When an As_{Se} center in orthorhombic Sn2S3Se (Imm2) (substituted fraction x = 1/4) is calculated with DFT-LDA (remark: doubtful), the net spin magnetization integrated over the cell is 0.332 μB and the maximum local spin moment is 0.068 μB.
When monoclinic PdRuGe2 (100) (P21) (4.9 Å thick layer) is calculated with GGA-PBE, the surface energy γ is 0.90 J/m^2.
When orthorhombic ZnCd3Te3Se (Amm2) is calculated with r²SCAN, the ρ_calc is 5.626 g/cm3, the average nearest-neighbor distance is 2.660 Å, the a is 4.477 Å, the unit-cell edge length b is 8.975 Å, the c-axis length is 12.70 Å and the mean Te–neighbor distance (4 nearest neighbors) is 2.772 Å.
When trigonal ZnCdMgO3 (11-20) (P3m1) (4.7 Å thick layer) is calculated with GGA-PBE, the ionization potential (IP) is 5.38 eV.
We ran vdW-DF-cx on hexagonal PtRu (11-20) (P-6m2) (6.8 Å thick layer) (remark: doubtful: it includes the strain energy of another functional's geometry) and found that its surface energy γ is 2.91 J/m^2.
When rhombohedral CrCuSe2 (11-20) (R3m) (5.5 Å thick layer) is calculated with r²SCAN (remark: doubtful: it includes the strain energy of another functional's geometry), the surface energy γ is 0.61 J/m^2.
When trigonal Pd4TeSe7 (P3m1) is calculated with PET-OMAD-S (machine-learned potential), the enthalpy of formation is -0.33 eV atom⁻¹.
When a (001) film of Cu2Sb (about 12 Å thick, with As for the outermost Sb) is calculated with GGA-PBE, the average nearest-neighbor distance is 2.564 Å, the thickness t measured between outermost atomic centres is 9.466 Å and the nearest-neighbour distance from a substitution site to the rest of the slab is 2.586 Å.
We ran GGA-PBEsol on monoclinic PtIrSi2 (001) (P21/m) (6.0 Å thick layer) and found that its average nearest-neighbor distance is 2.381 Å, its separation of the film's two opposite outermost atomic planes is 4.641 Å and its minimum nearest-neighbour distance is 2.380 Å.
We ran GGA-PBE on monoclinic CuAuZr2Hf2 (C2/m) and found that its N(E) within ~0.2 eV of EF is 0.553 states/eV per atom.
When tetragonal SnTiSrBaO6 (I-4) is calculated with GGA-PBE (remark: doubtful), the hole eff. mass (directional harmonic avg.) is 1.206 m_0.
We ran GGA-PBEsol on an O_{N} center in tetragonal Zr2CN (P4/mmm) (substituted fraction x = 1/8) and found that its N(E) within ~0.4 eV of EF is 0.256 states/eV per atom.